* LaYTe3 (lanthanum yttrium telluride) (No. 63), lanthanum vacancy (VLa), optimal growth conditions for forming the defect: r2SCAN+rVV10 with HSE06 band edges (remark: further charges may be stable) formation energy ΔE_f with the Fermi level at the center of the bandgap 1.95 eV
* MgCd2S3 (magnesium cadmium sulfide) (No. 44), vanadium incorporated on the magnesium sublattice, optimal growth conditions for forming the defect: r2SCAN with HSE06 band edges formation energy ΔE_f with the Fermi level at the center of the bandgap 0.47 eV